Formula & Symmetry & System & Functional & Remark & Mean outward displacement of first-shell atoms from the defect site [Å] & Largest displacement of a host atom [Å] \\
\hline
trigonal Ga$_{3}$NPAs & P3m1, No. 156 & neutral missing As atom (site 1 of 2), 36-atom cell & r2SCAN & - & -0.252 & 0.326 \\
tetragonal Y$_{2}$AgZn$_{4}$Al$_{3}$ & P$\bar{4}$m2, No. 115 & neutral missing Al atom (4-fold site), 30-atom cell & r2SCAN & - & -0.660 & 2.421 \\
triclinic Sn$_{2}$Si$_{4}$C$_{3}$Ge$_{3}$ & P1, No. 1 & neutral missing C atom (next to 3 Si and 1 Sn), 24-atom cell & r2SCAN & - & -0.215 & 1.076 \\
tetragonal Ti$_{5}$Ru$_{4}$Pd & P4/mmm, No. 123 & neutral missing Ti atom (site 2 of 3), 40-atom cell & r2SCAN & - & 0.013 & 0.156 \\
hexagonal Ti$_{4}$SiC$_{2}$S & P$\bar{6}$m2, No. 187 & neutral missing S atom, 32-atom cell & r2SCAN & - & 0.009 & 0.076 \\
tetragonal MnAu$_{4}$Al$_{2}$ & I4/mmm, No. 139 & neutral missing Al atom, 28-atom cell & PBEsol & - & -0.038 & 0.053 \\
tetragonal Mg$_{2}$Ir$_{2}$Ga & P4/mbm, No. 127 & neutral missing Mg atom, 40-atom cell & r2SCAN & - & -0.018 & 0.182 \\
cubic ZrNi$_{4}$Cu & F$\bar{4}$3m, No. 216 & neutral antisite Cu on the Zr sublattice, 24-atom cell & r2SCAN & - & -0.037 & 0.083 \\
tetragonal Y$_{2}$PdAu$_{3}$Ga$_{4}$ & P$\bar{4}$m2, No. 115 & neutral missing Au atom (4-fold site), 30-atom cell & r2SCAN & - & -0.529 & 0.537 \\
perovskite CrMn$_{2}$SbO$_{6}$ & - & neutral missing O atom (site 2 of 3), 40-atom cell & r2SCAN & not the ground state & -0.014 & 0.262 \\
tetragonal ordered In$_{0.5}$Ga$_{0.5}$N & P$\bar{4}$m2, No. 115 & neutral missing N atom (next to 4 Ga), 32-atom cell & r2SCAN & - & 0.015 & 0.026 \\
CoS2 & Pa-3 & neutral Co-on-S antisite, 24-atom cell & r2SCAN & - & 0.060 & 0.116 \\
orthorhombic ordered In$_{0.25}$Ga$_{0.25}$Al$_{0.5}$P & Amm2, No. 38 & neutral missing Al atom, 32-atom cell & r2SCAN & - & -0.540 & 2.057 \\
rhombohedral Hf$_{4}$TaC$_{5}$ & R$\bar{3}$m, No. 166 & neutral antisite Ta on the Hf sublattice (site 1 of 2), 30-atom cell & r2SCAN & - & -0.042 & 0.045 \\
CuFeI4 & C2 & neutral I vacancy (site 2 of 2), 36-atom cell & PBEsol & - & 1.361 & 1.845 \\
tetragonal Pt$_{2}$CuIn & I4/mmm, No. 139 & neutral missing Cu atom, 32-atom cell & r2SCAN & - & -0.015 & 0.115 \\